At the HSE06 hybrid DFT level, interstitial H in amorphous In-Sn-Zn-O with an In:Sn:Zn atomic ratio of 1:1:1 (remark: a learned potential made the glass; probably too shallow; leaves out levels buried in the valence band) shows an inter-site standard deviation of the occupied Kohn-Sham eigenvalue of H, charge -1 of 0.19 eV.